DFT results

| compound | space group | system | theory | remark | result |
|---|---|---|---|---|---|
| InGaAlAs3 | P3m1 | - | GGA-PBE | - | lowest zone-center optical phonon frequency (negative if imaginary) 45.88 cm^-1 |
| GaSb | - | neutral Ga vacancy (V_Ga), supercell of 32 atoms, under antimony-rich conditions | GGA-PBE | doubtful: it includes the strain energy of another functional's geometry | ΔEf 1.45 eV |